Compound  Symmetry  Functional  Elastic modulus C44 [GPa]  Poisson's ratio from the Hill-averaged bulk and shear moduli  vL (polycrystal) [km/s]  Transverse elastic wave velocity in the polycrystal [km/s]  Debye temperature from elastic wave velocities [K]
In2AlGaS6  R3  MACE-MPA-0 (machine-learned potential)  11.59  0.389  4.720  2.009  247.7